First-principles data

* AuGa(11-20) slab (space group P63/mmc, #194), 3.8 Å slab: r2SCAN+SOC density of states within about 0.2 eV of the Fermi energy 0.396 states/eV per atom
* HfAu5(010) slab (space group Cmmm, #65), 12.0 Å slab: vdW-DF-C09 density of states within about 0.2 eV of the Fermi energy 0.541 states/eV per atom
* VPt(101) slab (space group P4/mmm, #123), 6.6 Å slab: r2SCAN+D3(BJ)-ATM density of states within about 0.2 eV of the Fermi energy 1.040 states/eV per atom
* Ti3Cu2O(001) slab (space group P4132, #213), 6.6 Å slab: r2SCAN+rVV10 density of states within about 0.2 eV of the Fermi energy 0.950 states/eV per atom
* Ni5Ga2Sb(100) slab (space group I4/mmm, #139), 7.5 Å slab: GGA-PBEsol (remark: doubtful: the average over energy may be far from the value at the Fermi level itself, and can even change the other way) density of states within about 0.2 eV of the Fermi energy 0.642 states/eV per atom
* Mn6Co5Ni(001) slab (space group Immm, #71), 12.0 Å slab: r²SCAN density of states within about 0.2 eV of the Fermi energy 0.705 states/eV per atom, spin polarisation of the electronic states near the Fermi level 53.98 %, maximum local spin moment 3.729 μ_B
* YPd6Zn5, (010)-cut slab, ~12 Å thick ({110} of the parent tetragonal lattice), outermost Pd replaced by Pt: MS1 density of states within about 0.2 eV of the Fermi energy 0.394 states/eV per atom
* Nb2Sn (space group I4/mmm): r2SCAN+SOC density of states within about 0.2 eV of the Fermi energy 0.437 states/eV per atom, ⟨v_F⟩ 4.664 10⁵ m/s